formula	case	functional	lowest optical phonon frequency at Γ (imaginary shown as negative) [cm^-1]
gallium telluride	two-dimensional crystal	MACE-MPA-0+D3(BJ) (machine-learned potential)	44.85